{"compound": "ordered Sn₀.₇₅Si₀.₂₅C", "space_group": "P-43m", "system": "(001) in-plane biaxial strain of +1%", "method": "PW91", "theoretical smallest direct gap [eV]": 1.702}